DFT results

crystal  case  method  Mo-F bond length (bond that breaks during the reaction) [Å]  Mo-F MBO (bond broken on reaction)  H-O bond length (bond that breaks during the reaction) [Å]  H-O MBO (bond broken on reaction)  separation of the molybdenum and oxygen atoms between which the reaction forms a bond [Å]  molybdenum-oxygen bond order from Mayer analysis for the bond that the reaction forms
pre-reactive complex for the protonolysis reaction Mo(OH)3F3 + H2O → Mo(OH)4F2 + HF in the gas phase  singlet  ωB97X-D3(BJ)  1.91  0.74  0.97  0.96  3.72  0.00